Calculations on an In atom (neighbours O at 2.19, 2.20, 2.22, 2.24 and 2.32 Å; nearest metal Zn at 3.05 Å; 1.97 Å from the defect) with the most spin in its sphere at an O vacancy (charge +1; the missing O was bonded to 2 In and 1 Ga; nearest metals In at 2.0 Å, Ga at 2.0 Å, In at 2.1 Å, Ga at 3.3 Å and Zn at 3.5 Å) in a-InGaZnO₄ cooled at a rate of 3 × 10¹² K/s with HSE06 on r²SCAN geometries (remark: a learned potential made the glass; it may ionize in a larger cell; this form is never the stable one in HSE06) yield a s contribution to the local spin moment in the PAW sphere of 0.129 electrons, a p-projected spin density integrated over the atomic PAW sphere of 0.059 electrons and an on-site d spin population (PAW sphere) of 0.006 electrons.